Simulation summary

Q: What does PET-OMAD-S (machine-learned potential) give for CoNi3Si8 [P4/mmm] (+1% biaxial strain in the (001) plane)?
A: The volume is 13.0 Å³ per atom.

Q: What does PBEsol+U give for SrLaZnTaO$_{6}$ [F$\bar{4}$3m]?
A: The volume is 12.7 Å³ per atom.

Task: estimate the DFT (PBEsol) result for InGaNAs [P3m1] (+3% [0001] uniaxial strain).
Answer: volume 19.1 Å³ per atom

Task: estimate the PET-MAD-S 1.6 (machine-learned potential) result for InGaN2 [P3m1].
Answer: volume 13.4 Å³ per atom

Task: estimate the r2SCAN meta-GGA result for HfNbCN [R3m].
Answer: volume 11.5 Å³ per atom

Q: What does DFT (PBE) give for SnSi$_{2}$O$_{6}$ [C222] ((100) plane strained biaxially by +3%)?
A: The volume is 17.1 Å³ per atom.

Task: estimate the PET-OMat-S (machine-learned potential) result for SrAlSi [P$\bar{6}$m2].
Answer: volume 24.9 Å³ per atom

Task: estimate the DFT-LDA result for Co$_{2}$PF [R$\bar{3}$m] (at 6 GPa).
Answer: volume 9.5 Å³ per atom

Task: estimate the PET-OMAD-S (machine-learned potential) result for ordered Ta$_{0.5}$Nb$_{0.5}$W [C2/m] (C2/m chemical order, 67% hetero-pairs).
Answer: volume 16.6 Å³ per atom

Q: What does PET-OMAD-S (machine-learned potential) give for PbSi$_{2}$N$_{4}$ [Cc]?
A: The volume is 11.9 Å³ per atom.

Task: estimate the DFT (PBEsol) result for In$_{2}$AlAsBi$_{2}$ [P3m1] (at 2 GPa).
Answer: volume 31.2 Å³ per atom

Q: What does PET-OMAD-S (machine-learned potential) give for Sr$_{2}$TiPbO$_{6}$ [P4/mmm] (at 5 GPa)?
A: The volume is 13.0 Å³ per atom.